Compound  Symmetry  System  Method  Longitudinal elastic modulus (AMSET input) [GPa]
trigonal Zn2CaAs2  P-3m1, #164  -  strained cells' stresses (r²SCAN)  120
tetragonal GaCuSiSe4  I-4, #82  -  strained cells' stresses (r²SCAN)  81
β-NaFeO2-type InLiS2  -  -  strained cells' stresses (r²SCAN+rVV10)  66
orthorhombic AlCd2AgS4  Pmn21, #31  temperature: 600, bands: hse06, carriers: electrons, doping: 19  strained cells' stresses (r²SCAN)  88
NaInSn2  P212121  temperature: 300, carriers: holes, doping: 19  strained cells' stresses (r²SCAN+rVV10)  64
rhombohedral Sr2SbBr  R-3m, #166  temperature: 900, bands: hse06, carriers: holes, doping: 19  strained cells' stresses (r²SCAN+rVV10)  48
tetragonal CdCuAgSiTe4  I-4, #82  -  strained cells' stresses (r²SCAN)  75
monoclinic Sn3BaS4  P21/c, #14  temperature: 900, bands: hse06, carriers: holes, doping: 19  strained cells' stresses (r²SCAN+rVV10)  59